Simulation summary

Crystal & Space group & Method & Result \\
\hline
Al$_2$(HPO$_3$)$_3$ & P6$_3$/m, No. 176 & hybrid DFT (HSE06) & calculated bandgap energy 8.33 eV \\
CaNiIn2 & Cmcm & DFT (r2SCAN) & density of states at the Fermi level 0.46 per eV per atom \\
RbK3(SO4)2 & P-3m1 & hybrid DFT (HSE06) & calculated smallest direct gap 6.20 eV; calculated E$_g$^SOC 6.19 eV \\
Zr3Pd2Zn7 & R-3m & DFT (r2SCAN) & m(Pd) 0.03 μ_B \\
silver lead plutonium bromide (Ag$_2$PbPuBr$_8$) & P$\bar{1}$, No. 2 & r²SCAN+rVV10 shifted to the HSE06 gap & calculated absorption threshold measured from the band-gap energy 0.04 eV; optical absorption edge at 10 μm⁻¹ (direct transitions only) 4.09 eV; direct absorption coefficient at 589 nm 4.0 per μm; ideal solar conversion efficiency of a 0.5 micron thick PV cell without phonon-assisted absorption 28.9 % \\
MnPd6Pt & Fm-3m & DFT (r2SCAN) & average Mn Bader charge 1.00 e; average Pd Bader charge -0.12 e; average Pt Bader charge -0.25 e \\
chromium iron gallium carbide (CrFeGaC) & P$\bar{3}$m1, No. 164 & DFT (r2SCAN) & d(log moment)/d(log volume) 1.09; hydrostatic bulk modulus 159 GPa \\
terlinguaite (Hg$_2$OCl) & - & r²SCAN+rVV10 & formation energy -0.55 eV per atom \\
scandium magnesium carbide (Sc$_3$MgC$_4$) & Immm, No. 71 & DFT (r2SCAN) & CIE 1976 lightness 71; a* value -3; colour coordinate b* 8; CIELAB chroma 9 \\
CaNiCu2Ga4 & R-3m & DFT (r2SCAN) & Bader volume averaged over Ca sites 15.0 Å³; Bader volume averaged over Ni sites 12.6 Å³; Bader volume averaged over Cu sites 15.0 Å³; Bader volume averaged over Ga sites 18.2 Å³ \\
molybdenum cobalt germanide (MoCo$_2$Ge$_3$) & Pmc2$_1$, No. 26 & DFT (r2SCAN) & 4d-projected local density of states at the Fermi level per eV per molybdenum atom 0.95; 3d-projected local density of states at the Fermi level per eV per cobalt atom 0.48; 4s-projected local density of states at the Fermi level per eV per germanium atom 0.013; 4p-projected local density of states at the Fermi level per eV per germanium atom 0.12 \\
Y$_4$ScIn intermetallic & P2$_1$/m, No. 11 & DFT (r2SCAN) & volume 29.8 Å³/atom \\